Computed values

Within HSE03, a neutral Sb vacancy in Au2InSn2Sb (R3m) (24-atom cell) is found to have a density of states within about 0.4 eV of the Fermi level of 0.368 states/eV per atom.
As at the Ge position (site 2 of 2) in IrPd₃Ge₂Si₂ (Pm) (25% As-doped) was studied in DFT (LDA), where its density of states within about 0.4 eV of the Fermi level equals 0.292 states/eV per atom.